Computed values

Formula  System  Theory  Remark  Shift in Pt 4f binding energy from its average over the electrode's interior platinum atoms [eV]
pair of Pt(111) electrodes separated by amorphous HfO₂  Pt atom (bonded to 12 Pt at 2.74 to 2.83 Å; 4.6 Å into the electrode from the electrode's outer plane) in a stack  r²SCAN ΔSCF  atoms' shifts narrowly missed their lab check; one small model of the interface; the stack has a lower, rebuilt form  0.01